| Formula | Symmetry | Method | Remark | Enthalpy of formation [eV atom⁻¹] |
|---|---|---|---|---|
| tetragonal Sc4HfRu | P4/mmm | DFT (PBEsol) | - | -0.20 |
| HfPdCuGa | F-43m | DFT-LDA | doubtful: it includes the strain energy of another functional's geometry | -0.53 |